Q: What does r2SCAN+SOC give for β-Mn-type Mo3Al2C (remark: doubtful: it includes the strain energy of another functional's geometry)?
A: The formation energy per atom is -0.22 eV atom⁻¹.